Simulation summary

copper at the Σ9 (221)[1$\bar{1}$0] symmetric tilt grain boundary in fcc iridium, on the Ir site under the strongest compression, 1 solute/0.89 nm² | DFT (r2SCAN) (remark: this method missed its lab check) | segregation energy from a substitutional site in bulk Ir (negative if bound) -0.17 eV